Computed values

HSE06 ΔSCF on r2SCAN+rVV10 geometries predicts that a surface Al atom (bonded to 3 O, and to Cl of the adsorbate; 0.5 Å above the adsorbate-free surface's top heavy atom) beside reacted SnCl4 (split into Cl3Sn (on Al and O) and Cl (on Al)) on clean (0001)-oriented α-Al₂O₃ surface (coverage 0.73 × 10¹⁴ cm⁻²) (remark: its lab check passed, but had no case like this; its calibration, in a metal, may not carry over; other products may be lower) has an Al 2p3/2 binding energy (referenced to the vacuum level of the adsorbate-free surface, calibrated to one measured line) of 77.82 eV.